Simulation summary

[TM] tetragonal V₄Cr₃Ga intermetallic [P4/mmm], neutral vacancy on the chromium sublattice (v_Cr) (site 1 of 3), 32-atom cell, μi = μi(pure element) (remark: doubtful: it includes the strain energy of another functional's geometry): formation energy = 3.00 eV
[DFT-PBEsol] RhCu5 [R32], neutral Cu vacancy (next to 10 Cu and 2 Rh), 24-atom cell, Cu-rich: formation energy = 1.30 eV
[BLYP] tetragonal NbCo₂Al₃ intermetallic [P4/mmm], neutral vacancy on the cobalt sublattice (VCo), 24-atom cell, μi = μi(pure element) (remark: doubtful: it includes the strain energy of another functional's geometry): formation energy = 0.67 eV
[BLYP] ScGa2AlN4 [Cmmm], neutral Al vacancy, 32-atom cell, from the pure elements (remark: doubtful: it includes the strain energy of another functional's geometry): formation energy = 7.57 eV
[SevenNet-0 (machine-learned potential)] sodium palladium chloride Na₂PdCl₆, neutral sodium-on-palladium antisite defect (NaPd) in a sheet, 36-atom cell, μi = μi(pure element) (remark: doubtful): formation energy = 1.26 eV
[DFT-PBEsol] tetragonal Si₆C₅Ge [P-4m2], neutral vacancy on the carbon sublattice (VC) (site 2 of 3), 48-atom cell, μi = μi(pure element) (remark: doubtful: a label or description may not fit the structure that was computed): formation energy = 0.19 eV
[MS0] orthorhombic palladium tin sulfide PdSnS [Pca2₁], neutral tin-on-palladium antisite defect (SnPd), 24-atom cell, μi = μi(pure element) (remark: doubtful: it includes the strain energy of another functional's geometry): formation energy = 2.03 eV
[r2SCAN+D3(BJ)] monoclinic CuI₂O₆ [P2₁/m], neutral vacancy on the copper sublattice (VCu), 36-atom cell, μi = μi(pure element): formation energy = 3.76 eV
[DFT (r2SCAN)] monoclinic Ir₂Co₅Ni₃ intermetallic [Cm], neutral vacancy on the iridium sublattice (VIr) (next to 4 Co, 3 Ir and 5 Ni), 30-atom cell, μi = μi(pure element): formation energy = 1.60 eV
[PBEsol+D3(BJ)] monoclinic CSiO₄ [P2₁], neutral vacancy on the oxygen sublattice (VO) (site 2 of 4), 24-atom cell, μi = μi(pure element) (remark: doubtful: it includes the strain energy of another functional's geometry): formation energy = 4.55 eV
[hybrid DFT (HSE06)] rhombohedral Ge₂Si₇C [R3m], neutral vacancy on the silicon sublattice (VSi) (site 1 of 7), 30-atom cell, μi = μi(pure element) (remark: doubtful: it includes the strain energy of another functional's geometry): formation energy = 2.66 eV
[DFT-PBEsol] rhombohedral Ta₃W₃Mo intermetallic [R3m], neutral vacancy on the tantalum sublattice (VTa) (next to 2 Ta and 6 W), 28-atom cell, μi = μi(pure element): formation energy = 4.10 eV
[PET-MAD-S 1.6 (machine-learned potential)] tetragonal Ti₅TaIn₄ intermetallic [P4/mmm], neutral vacancy on the tantalum sublattice (VTa), 40-atom cell, μi = μi(pure element): formation energy = 2.41 eV
[r2SCAN+D3(BJ)] Sn₄TeS₇, neutral vacancy on the tin sublattice (VSn) (next to 6 S) in a sheet, 36-atom cell, μi = μi(pure element) (remark: doubtful: it includes the strain energy of another functional's geometry): formation energy = 4.20 eV
[DFT-PBEsol] CaMgCu [P31m], neutral Ca interstitial, 27-atom cell, from the pure elements (remark: doubtful: a label or description may not fit the structure that was computed): formation energy = 2.21 eV
[DFT-PBEsol] rhombohedral cesium mercury phosphide Cs₄HgP₂ [R-3m], neutral mercury-on-phosphorus antisite defect (HgP), 28-atom cell, μi = μi(pure element): formation energy = 1.49 eV
[r2SCAN+SOC] Au3InGaSn [P21/m], neutral Sn-on-Ga antisite, 24-atom cell, from the pure elements (remark: doubtful: it includes the strain energy of another functional's geometry): formation energy = 0.39 eV
[SCAN] FeSeS [P21/c], neutral S interstitial, 24-atom cell, from the pure elements (remark: doubtful: it includes the strain energy of another functional's geometry): formation energy = 5.02 eV
[SevenNet-0 (machine-learned potential)] Cd3HgSe2Te2 [Amm2], neutral O interstitial, 32-atom cell, from the pure elements: formation energy = -0.33 eV
[SevenNet-0+D3(BJ) (machine-learned potential)] monoclinic In₆SSe₈ [Cm], neutral vacancy on the selenium sublattice (VSe) (site 3 of 8), 45-atom cell, μi = μi(pure element) (remark: doubtful: the cells may differ in a second way, such as a distortion that only some of them made, so their differences needn't come from the stated change): formation energy = 1.61 eV
[hybrid DFT (HSE06)] monoclinic Al₅Ga₂P₅As₂ [Cm], neutral vacancy on the aluminum sublattice (VAl) (site 5 of 5), 28-atom cell, μi = μi(pure element) (remark: doubtful: it includes the strain energy of another functional's geometry): formation energy = 5.75 eV
[hybrid DFT (HSE06)] rhombohedral strontium nickel platinum oxide Sr₃NiPtO₆ [R-3c], neutral fluorine in an interstitial position (Fᵢ), 44-atom cell, μi = μi(pure element) (remark: doubtful: it includes the strain energy of another functional's geometry): formation energy = -0.49 eV
[DFT-PBEsol] CaMg6ZnO8 [P4/mmm], neutral O vacancy (next to 2 Ca, 2 Mg and 2 Zn), 32-atom cell, from the pure elements (remark: doubtful: it includes the strain energy of another functional's geometry): formation energy = 5.64 eV
[DFT (r2SCAN)] InGa3Al2As6 [P1], neutral As vacancy (site 3 of 6), 24-atom cell, from the pure elements: formation energy = 3.68 eV